CH3NC(CH3)NCH(a) → CH3CNCH3(a) + HCN(a) on the ruthenium (10-11) surface by r²SCAN+rVV10//rev-vdW-DF2 (remark: the same calculation in rev-vdW-DF2 missed its lab check) -> reaction barrier measured from the adsorbed reactant 0.57 eV